amorphous SiO<sub>2</sub> with 4.1×10¹⁴ OH/cm², tetrakis(dimethylamido)titanium adsorbed on a full inhibitor layer of bis(dimethylamino)dimethylsilane (bound by SiMe2(NMe2)2 + H* → SiC4H12N* + C2H7N; 2.1 per nm²), less one molecule per cell,, supercell area of 1.45 nm² / r²SCAN+rVV10 (remark: not checked against measurements; one patch of a glass that a learned potential made; the reference layer relaxed to a lower form; the slab has a lower form) / molecular ΔE<sub>ads</sub> (negative for binding) -0.76 eV